DD-PBE0 on HSE06 geometries gives B on Si's site next to P on Si's site in HfSiO4 (I41/amd) (charge +1, spin 1/2, about Cs symmetry, nucleus: Hf with 8 O at 2.07 to 2.34 Å, 3.91 Å from the atom with the most spin) (remark: the isotropic part lacks core polarization) a Hf-177 isotropic HFCC of -2.71 MHz and a dipolar ¹⁷⁷Hf hyperfine coupling constant T (A∥ = a_iso + 2T) of 0.23 MHz. DD-PBE0 on HSE06 geometries predicts that an In–In defect pair (In_{Hf}–In_{Hf}) in m-HfO2 (charge -1, spin 1/2, about C1 symmetry, nucleus: Hf with 7 O at 2.04 to 2.22 Å, 2.12 Å from the atom with the most spin) (remark: this charge is never the stable one; the isotropic part lacks core polarization) has a Hf-177 isotropic HFCC of -19.7 MHz and a dipolar ¹⁷⁷Hf hyperfine coupling constant T (A∥ = a_iso + 2T) of -0.73 MHz. hybrid DFT (HSE06) predicts that a La–Ta defect pair (La_{Hf}–Ta_{Hf}) in ordered Hf0.5Zr0.5O2 (#7) (polar orthorhombic phase, Hf and Zr in alternate (001) planes, charge -1, spin 1/2, about C1 symmetry, nucleus: Hf with 7 O at 2.04 to 2.27 Å, 5.11 Å from the atom with the most spin) (remark: hardly checked against measurements for such a metal; the isotropic part lacks core polarization) has a Hf-177 isotropic HFCC of 1.11 MHz and a dipolar ¹⁷⁷Hf hyperfine coupling constant T (A∥ = a_iso + 2T) of 0.03 MHz. hybrid DFT (HSE06) predicts that a C–Hf defect pair (C_{Si}–Hf_{Si}) in β-Si3N4 (charge -1, spin 1/2, about Cs symmetry, nucleus: Hf with 5 N at 2.01 to 2.30 Å, part of the defect, 2.97 Å from the atom with the most spin) (remark: the isotropic part lacks core polarization) has a Hf-177 isotropic HFCC of 52.0 MHz and a dipolar ¹⁷⁷Hf hyperfine coupling constant T (A∥ = a_iso + 2T) of -0.82 MHz.